{"formula": "magnesium zirconium nitride (MgZr3N4)", "sg": "Pm-3m", "case": "wavelength: 633, thickness: 10", "xc": "r²SCAN", "a* (+ red, − green)": -7, "b* value": 71, "chroma C*": 71, "flat-surface absorptance averaged over the solar spectrum [%]": 37, "luminous transmittance in daylight (10 nm film) [%]": 75, "energy width of the hyperbolic regime [eV]": 0.00}